Computed values

BaBi₂O₄ in C2/m, No. 12 by r²SCAN+D3(BJ)-ATM => cell volume per atom 19 A^3/atom
K₃F₂Br in Immm, No. 71 by SevenNet-0 (machine-learned potential) => cell volume per atom 27 A^3/atom
KRbLaBiSe₄ in P2/m, No. 10 by WC => cell volume per atom 32 A^3/atom
NaLiCoSnO4 in P2/m by DFT (r2SCAN) => cell volume per atom 11 A^3/atom
In6NP2As3 in P3m1, +1% biaxial strain in the (0001) plane by LC-ωPBE => cell volume per atom 24 A^3/atom
Eu₂Cu₂SiGe in P6̄m2, No. 187 by SevenNet-0 (machine-learned potential) => cell volume per atom 21 A^3/atom
MgHgZnTe₃ in Imm2, No. 44 by HSE12s => cell volume per atom 33 A^3/atom
Sr₂BiSb₂ in Immm, No. 71 by DFT (PBEsol) => cell volume per atom 32 A^3/atom